Computed values

- Ga2Sb4P5As [P3m1], on the lattice of Ga2Al4P5As: GGA-PBEsol density of states N(E) averaged over approximately EF ± 0.4 eV 0.401 states/eV per atom
- Sc2Co3Ir3B4 [P6/mmm]: mBEEF density of states N(E) averaged over approximately EF ± 0.4 eV 0.376 states/eV per atom, electron spin polarization in an energy window around EF 25.42 %, highest spin moment of any atom 0.683 μ_B
- ScNb2O6 [P21]: r2SCAN-L density of states N(E) averaged over approximately EF ± 0.4 eV 0.402 states/eV per atom
- Ta2TiGe3C6 [P3m1]: GGA-PBEsol density of states N(E) averaged over approximately EF ± 0.4 eV 0.301 states/eV per atom, Hill shear modulus 78.59 GPa, E_VRH 206.4 GPa, C11 333.5 GPa, C12 115.7 GPa, C13 106.1 GPa
- HfMo3V2N6 [P3m1]: AM05 density of states N(E) averaged over approximately EF ± 0.4 eV 0.439 states/eV per atom
- Mn2FeCo4Ni5 [Pmm2], -1.5% biaxial strain in the (001) plane: GGA-PBEsol density of states N(E) averaged over approximately EF ± 0.4 eV 1.258 states/eV per atom, electron spin polarization in an energy window around EF 6.88 %, highest spin moment of any atom 2.726 μ_B, E_strained − E_unstrained 4.476 meV/atom, average in-plane normal stress (+ tensile, − compressive) -4.394 GPa
- Hf2ZrVSe8 [C2/m]: rev-vdW-DF2 density of states N(E) averaged over approximately EF ± 0.4 eV 0.386 states/eV per atom, electron spin polarization in an energy window around EF 62.83 %, highest spin moment of any atom 1.230 μ_B
- Hf3C2Sb [P63/mmc], -0.75% biaxial strain in the (0001) plane: BEEF-vdW density of states N(E) averaged over approximately EF ± 0.4 eV 0.334 states/eV per atom, E_strained − E_unstrained 1.890 meV/atom, average in-plane normal stress (+ tensile, − compressive) -2.499 GPa
- Zr6FeCd5 [Immm]: r²SCAN density of states N(E) averaged over approximately EF ± 0.4 eV 0.673 states/eV per atom
- Mn5FePt2Ni8 [P-1], -1% biaxial strain in the (001) plane: HSEsol density of states N(E) averaged over approximately EF ± 0.4 eV 0.310 states/eV per atom, electron spin polarization in an energy window around EF -34.46 %, highest spin moment of any atom 3.917 μ_B
- Ca3Fe2O5Br2 [I4/mmm], -4.5% biaxial strain in the (001) plane: rev-vdW-DF2 density of states N(E) averaged over approximately EF ± 0.4 eV 0.439 states/eV per atom, electron spin polarization in an energy window around EF -40.09 %, highest spin moment of any atom 2.686 μ_B, E_strained − E_unstrained 39.08 meV/atom, average in-plane normal stress (+ tensile, − compressive) -9.394 GPa
- Ru2BC [P-6m2]: EV93 (remark: doubtful: the average over energy may be far from the value at the Fermi level itself, and can even change the other way) density of states N(E) averaged over approximately EF ± 0.4 eV 0.388 states/eV per atom
- Ti3Co3RhAl [C2221]: EV93 density of states N(E) averaged over approximately EF ± 0.4 eV 0.683 states/eV per atom, electron spin polarization in an energy window around EF 46.65 %, highest spin moment of any atom 1.117 μ_B
- Sr3Pd3Ga2Sn [Imm2]: mBEEF density of states N(E) averaged over approximately EF ± 0.4 eV 0.453 states/eV per atom
- C4N5Se3 [P-1], +2% biaxial strain in the (001) plane: LDA (remark: doubtful: the average over energy may be far from the value at the Fermi level itself, and can even change the other way) density of states N(E) averaged over approximately EF ± 0.4 eV 0.196 states/eV per atom
- ZrMn6GaSi5 [P-6m2]: HSE06 density of states N(E) averaged over approximately EF ± 0.4 eV 0.316 states/eV per atom, electron spin polarization in an energy window around EF -11.04 %, highest spin moment of any atom 3.870 μ_B
- Hf3VSe7Te [P3m1]: rev-vdW-DF2+SOC density of states N(E) averaged over approximately EF ± 0.4 eV 0.327 states/eV per atom, highest spin moment of any atom 1.284 μ_B, largest orbital moment magnitude on any atom 0.020 μ_B
- Fe2Pt3Ni7 [C2/m]: GGA-PBEsol density of states N(E) averaged over approximately EF ± 0.4 eV 1.100 states/eV per atom, electron spin polarization in an energy window around EF -44.10 %, Hill shear modulus 109.5 GPa, E_VRH 284.2 GPa, highest spin moment of any atom 2.967 μ_B, ν_VRH 0.298
- VPd5Te [P4/mmm], -1.5% uniaxial strain along [001]: r²SCAN density of states N(E) averaged over approximately EF ± 0.4 eV 0.716 states/eV per atom, highest spin moment of any atom 1.900 μ_B
- HfTi2N3 [C2/m], -1% biaxial strain in the (010) plane: GGA-PBEsol density of states N(E) averaged over approximately EF ± 0.4 eV 0.379 states/eV per atom, E_strained − E_unstrained 4.492 meV/atom, average in-plane normal stress (+ tensile, − compressive) -7.201 GPa
- HfWO4 [P4/nmm], +2% biaxial strain in the (001) plane, other dimensions held: GGA-PBEsol density of states N(E) averaged over approximately EF ± 0.4 eV 0.676 states/eV per atom, E_strained − E_unstrained 17.63 meV/atom, average in-plane normal stress (+ tensile, − compressive) 13.95 GPa
- Zr3Ta4C7 [R3m]: vdW-DF-cx density of states N(E) averaged over approximately EF ± 0.4 eV 0.282 states/eV per atom
- MnCoPd2Cu8 [I4mm]: r²SCAN density of states N(E) averaged over approximately EF ± 0.4 eV 0.401 states/eV per atom, electron spin polarization in an energy window around EF -25.50 %, highest spin moment of any atom 3.901 μ_B
- Mn2Ru5RhGa4 [Cm], +1% biaxial strain in the (010) plane: GGA-PBEsol (remark: not the ground state) density of states N(E) averaged over approximately EF ± 0.4 eV 0.622 states/eV per atom, electron spin polarization in an energy window around EF 24.71 %, highest spin moment of any atom 2.792 μ_B, E_strained − E_unstrained 2.866 meV/atom, average in-plane normal stress (+ tensile, − compressive) 3.501 GPa
- Al5Ga3P4As4 [P1], -4.5% uniaxial strain along [100], other dimensions held: HSE06 density of states N(E) averaged over approximately EF ± 0.4 eV 0.165 states/eV per atom, E_strained − E_unstrained 17.57 meV/atom, uniaxial tensile stress (negative in compression) -7.854 GPa
- MoFeIrPb [R3m], on the lattice of MoFeIrGe: GGA-PBEsol density of states N(E) averaged over approximately EF ± 0.4 eV 1.046 states/eV per atom, highest spin moment of any atom 2.072 μ_B
- W5Se8 [C2/m], on the lattice of W5Te8: r²SCAN density of states N(E) averaged over approximately EF ± 0.4 eV 0.609 states/eV per atom
- Pt2GeSn [Pmmn]: LDA density of states N(E) averaged over approximately EF ± 0.4 eV 0.410 states/eV per atom
- CrGa [Pm-3m], -0.8% uniaxial strain along [111]: AM05 density of states N(E) averaged over approximately EF ± 0.4 eV 0.976 states/eV per atom, highest spin moment of any atom 2.818 μ_B
- ZrTiMo2Si2 [Pmn21]: GGA-PBEsol density of states N(E) averaged over approximately EF ± 0.4 eV 0.507 states/eV per atom, Hill shear modulus 105.4 GPa, E_VRH 267.6 GPa, ν_VRH 0.270, polycrystalline P-wave velocity 6.998 km s⁻¹, vt (polycrystal) 3.930 km s⁻¹
- C18H8N4Se2 [C2/m], at 1 GPa: r2SCAN+D3(BJ) density of states N(E) averaged over approximately EF ± 0.4 eV 0.122 states/eV per atom
- Hf3Ni4Ge4 [Immm]: rSCAN density of states N(E) averaged over approximately EF ± 0.4 eV 0.374 states/eV per atom